## zinc-blende SiGe (space group F-43m), Au-on-Si substitution, ordered alloy, ground-state structure in each charge state
hybrid DFT (HSE06) results
remark: the spin is unsure; not checked against measurements
shift of the defect formation energy on -1.5% hydrostatic volume change, q = +1, Fermi level pinned at the valence band maximum: 42 meV
shift of the defect formation energy on +1.5% hydrostatic volume change, q = +1, Fermi level pinned at the valence band maximum: -42 meV
formation energy relative to the unstrained crystal at -2% biaxial strain in the (001) plane, most stable orientation, defect charge +1, Fermi energy at the valence band edge: -192 meV
formation energy relative to the unstrained crystal at +2% biaxial strain in the (001) plane, most stable orientation, defect charge +1, Fermi energy at the valence band edge: -69 meV
change in defect formation energy at -1% strain under uniaxial stress along [110] for charge state +1, most favorable orientation, Fermi level at the VBM: 8 meV
change in defect formation energy at +1% strain under uniaxial stress along [110] for charge state +1, most favorable orientation, Fermi level at the VBM: -33 meV

## hafnium zirconium oxide (HfZrO4) (space group Pc), Ta-vacancy pair (Ta_Hf–V_O), ordered alloy, ground-state structure in each charge state
hybrid DFT (HSE06) results
remark: the supercell may bias an open shell's anisotropy; not checked against measurements
ΔE^f (q = 0, hydrostatic, ΔV/V_0 = -1.5%): -82 meV
ΔE^f (q = 0, hydrostatic, ΔV/V_0 = +1.5%): 74 meV
change in defect formation energy at -2% biaxial strain in the (001) plane for charge state 0: -140 meV
change in defect formation energy at +2% biaxial strain in the (001) plane for charge state 0: 60 meV
ΔE^f (q = 0, σ ∥ [100], ε = -1%): -25 meV
ΔE^f (q = 0, σ ∥ [100], ε = +1%): 16 meV

## zinc-blende ZnS (space group F-43m), Ag on Zn's site next to a vacancy of Zn, in its lowest form at each charge
hybrid DFT (HSE06) results
remark: the pair may not be bound; not checked against measurements
shift of the defect formation energy on -1.5% hydrostatic volume change, q = -3, Fermi level pinned at the valence band maximum: 0 meV
shift of the defect formation energy on +1.5% hydrostatic volume change, q = -3, Fermi level pinned at the valence band maximum: -20 meV
formation energy relative to the unstrained crystal at -2% biaxial strain in the (001) plane, most stable orientation, defect charge -3, Fermi energy at the valence band edge: -206 meV
formation energy relative to the unstrained crystal at +2% biaxial strain in the (001) plane, most stable orientation, defect charge -3, Fermi energy at the valence band edge: -337 meV
change in defect formation energy at -1% strain under uniaxial stress along [110] for charge state -3, most favorable orientation, Fermi level at the VBM: -132 meV
change in defect formation energy at +1% strain under uniaxial stress along [110] for charge state -3, most favorable orientation, Fermi level at the VBM: -87 meV

## hexagonal La2O3 (space group P-3m1), Hf on La's site next to Y on La's site, in its lowest form at each charge
hybrid DFT (HSE06) results
remark: not checked against measurements
shift of the defect formation energy on -1.5% hydrostatic volume change, q = -1, Fermi level pinned at the valence band maximum: -15 meV
shift of the defect formation energy on +1.5% hydrostatic volume change, q = -1, Fermi level pinned at the valence band maximum: -22 meV
change in defect formation energy at -2% biaxial strain in the (001) plane for charge state -1, with the Fermi level at the VBM: -320 meV
change in defect formation energy at +2% biaxial strain in the (001) plane for charge state -1, with the Fermi level at the VBM: 31 meV
change in defect formation energy at -1% strain under uniaxial stress along [100] for charge state -1, most favorable orientation, Fermi level at the VBM: -90 meV
change in defect formation energy at +1% strain under uniaxial stress along [100] for charge state -1, most favorable orientation, Fermi level at the VBM: -59 meV